Computed values

With r2SCAN, we obtain for Ca2Pd3Si5 in Ibam an abs. cross section per particle volume (small sphere in water, 400–700 nm) of 21 μm²/μm³ and an abs. cross section per particle volume (small sphere in water, 700–1350 nm) of 6.1 μm²/μm³.

Calculations on Ni3Rh2 in I4/mmm with r2SCAN yield an abs. cross section per particle volume (small sphere in water, 400–700 nm) of 10 μm²/μm³ and an abs. cross section per particle volume (small sphere in water, 700–1350 nm) of 2.7 μm²/μm³.

Calculations on SrBi3 in C2/m with r2SCAN+rVV10 yield an abs. cross section per particle volume (small sphere in water, 400–700 nm) of 13 μm²/μm³ and an abs. cross section per particle volume (small sphere in water, 700–1350 nm) of 3.8 μm²/μm³.

Calculations on RhPdPt in P3m1 with r2SCAN yield an abs. cross section per particle volume (small sphere in water, 400–700 nm) of 10 μm²/μm³ and an abs. cross section per particle volume (small sphere in water, 700–1350 nm) of 1.9 μm²/μm³.

With r2SCAN, we obtain for Mg2Ru5SiP2 in P4/mbm an abs. cross section per particle volume (small sphere in water, 400–700 nm) of 13 μm²/μm³ and an abs. cross section per particle volume (small sphere in water, 700–1350 nm) of 8.3 μm²/μm³.

With r2SCAN, we obtain for SmPt2Si2 in P4/nmm an abs. cross section per particle volume (small sphere in water, 400–700 nm) of 20 μm²/μm³ and an abs. cross section per particle volume (small sphere in water, 700–1350 nm) of 7.5 μm²/μm³.

With r2SCAN, we obtain for MgZnGe in P4/nmm an abs. cross section per particle volume (small sphere in water, 400–700 nm) of 3.6 μm²/μm³ and an abs. cross section per particle volume (small sphere in water, 700–1350 nm) of 5.6 μm²/μm³.

With r2SCAN, we obtain for Ti2NbIr in P42/mmc an abs. cross section per particle volume (small sphere in water, 400–700 nm) of 13 μm²/μm³ and an abs. cross section per particle volume (small sphere in water, 700–1350 nm) of 3.3 μm²/μm³.

With r2SCAN, we obtain for La2YSi2 in P4/mbm an abs. cross section per particle volume (small sphere in water, 400–700 nm) of 17 μm²/μm³ and an abs. cross section per particle volume (small sphere in water, 700–1350 nm) of 5.2 μm²/μm³.

With r2SCAN, we obtain for Cu8Ag in I4/mmm an abs. cross section per particle volume (small sphere in water, 400–700 nm) of 28 μm²/μm³ and an abs. cross section per particle volume (small sphere in water, 700–1350 nm) of 1.1 μm²/μm³.

With r2SCAN, we obtain for SrCaAg4In2 in R-3m an abs. cross section per particle volume (small sphere in water, 400–700 nm) of 37 μm²/μm³ and an abs. cross section per particle volume (small sphere in water, 700–1350 nm) of 4.6 μm²/μm³.

Calculations on Pd4BiAs2 in P42/mnm with r2SCAN yield an abs. cross section per particle volume (small sphere in water, 400–700 nm) of 17 μm²/μm³ and an abs. cross section per particle volume (small sphere in water, 700–1350 nm) of 3.8 μm²/μm³.

Calculations on CaY5N6 in C2/m with r2SCAN yield an abs. cross section per particle volume (small sphere in water, 400–700 nm) of 13 μm²/μm³ and an abs. cross section per particle volume (small sphere in water, 700–1350 nm) of 16 μm²/μm³.

Calculations on MgAu3Ga in Pmmn with r2SCAN yield an abs. cross section per particle volume (small sphere in water, 400–700 nm) of 21 μm²/μm³ and an abs. cross section per particle volume (small sphere in water, 700–1350 nm) of 4.2 μm²/μm³.

Calculations on GdPt in Pnma with r2SCAN yield an abs. cross section per particle volume (small sphere in water, 400–700 nm) of 14 μm²/μm³ and an abs. cross section per particle volume (small sphere in water, 700–1350 nm) of 7.6 μm²/μm³.

With r2SCAN, we obtain for La3CeNd2N6 in C2/m an abs. cross section per particle volume (small sphere in water, 400–700 nm) of 11 μm²/μm³ and an abs. cross section per particle volume (small sphere in water, 700–1350 nm) of 10 μm²/μm³.